Simulation summary

Calculations on Ba2ThO4 (I4/mmm) with HSE06 yield a computed VBM–CBM gap of 4.43 eV.
Calculations on TaFeP (Pnma) with r2SCAN yield a theoretical density of 11.92 g/cm3, an atomization energy per atom of 6.07 eV atom⁻¹ and a total density of states (TDOS) at E_F of 0.231 per eV per atom.
With PBE with spin-orbit coupling in second variation, we obtain for SrLaFeO₄ (I4mm) a magneto-crystalline anisotropy coefficient K within GGA-PBE of 0.00 MJ/m³, a GGA-PBE anisotropy energy E_MAE per magnetic atom of 0.002 meV and a m_orb of the most magnetic atom (PBE) of 0.027 μB.
Calculations on HfInB (P-6m2) with r2SCAN yield a total magnetic moment per atom of 0.00 μ_B/atom.